CaPdZn4 in F-43m by r²SCAN => colour CIELAB (L*) 85, colour CIELAB (a*) -2, colour CIELAB (b*) 8, colour CIELAB (C*) 8
NbZr$_5$C$_6$ in No. 12 by r²SCAN => colour CIELAB (L*) 70, colour CIELAB (a*) 1, colour CIELAB (b*) 0.00, colour CIELAB (C*) 1
Ir$_5$MoSc$_2$B$_2$ in No. 127 by r²SCAN => colour CIELAB (L*) 78, colour CIELAB (a*) -1, colour CIELAB (b*) 1, colour CIELAB (C*) 1
AuTi$_2$N MAX phase by r²SCAN => colour CIELAB (L*) 78, colour CIELAB (a*) -3, colour CIELAB (b*) 1, colour CIELAB (C*) 3
Ga$_3$Ag$_5$Ba$_2$ in No. 115 by r²SCAN => colour CIELAB (L*) 85, colour CIELAB (a*) 0.00, colour CIELAB (b*) 5, colour CIELAB (C*) 5
PtNiMn$_6$ in No. 123 by r²SCAN => colour CIELAB (L*) 77, colour CIELAB (a*) 0.00, colour CIELAB (b*) -1, colour CIELAB (C*) 1
La4Au in I4/m by r²SCAN => colour CIELAB (L*) 85, colour CIELAB (a*) 0.00, colour CIELAB (b*) 2, colour CIELAB (C*) 2
VCuZn2 in P4/mmm by r²SCAN => colour CIELAB (L*) 80, colour CIELAB (a*) -3, colour CIELAB (b*) -1, colour CIELAB (C*) 3